{"formula": "amorphous Al2O3 with 7.2 OH/nm²", "case": "bis(tert-butylimido)bis(dimethylamido)molybdenum adsorbed on a full inhibitor layer of ethanol (bound by EtOH + OH* → C2H5O* + H2O; 5.4 per nm²), less one molecule per cell,, A = 1.11 nm² per cell", "xc": "rev-vdW-DF2//r2SCAN+rVV10", "remark": "not checked against measurements; crowded by its periodic images; one patch of a glass that a learned potential made; the slab has a lower form", "molecular adsorption energy, E(surface + molecule) − E(surface) − E(molecule) [eV]": -0.89}